1. AlRh$_9$V$_2$ in P4/mmm, point defect In$_\text{Al}$, substituted fraction x = 1/4: r2SCAN meta-GGA substitution energy 1.22 eV
2. Hf$_3$Si in I$\bar{4}$: rVV10 calculated band gap 0.00 eV